DFT results

crystal & symmetry & case & theory & result \\
\hline
LuAlO3 & Imma & +4.5% shear strain between [100] and [010] & DFT (r2SCAN) & avg. NN distance rNN 1.940 angstrom; shortest O–X distance (X in the first shell) 1.866 angstrom; longest O bond length in the first coordination shell 1.918 angstrom \\
rhombohedral Al3AsS3 & R3m, No. 160 & - & DFT (r2SCAN) & formation energy from the elements -0.07 eV per atom \\
delafossite PdCoO2 & R-3m & +2% biaxial strain in the (0001) plane, other dimensions held & DFT (LDA) & avg. NN distance rNN 1.912 angstrom; shortest Co–X distance (X in the first shell) 1.889 angstrom; longest Co bond length in the first coordination shell 1.889 angstrom \\
rhombohedral Si2O3H2 & R-3, No. 148 & - & PBE0@PBE & computed Eg^dir 9.046 eV \\